Computed values

With PBE, we obtain for monoclinic hafnium oxide in P2$_{1}$/c, #14 a ΔH$_{f}$ of -3.5 eV atom⁻¹. As measured, HfO2 (P21/c) has a formation enthalpy of -1144.7 kJ/mol (monoclinic, 298 K). Calculations on Ba2O3 in I41md with r²SCAN yield a ΔH$_{f}$ of -2.3 eV atom⁻¹.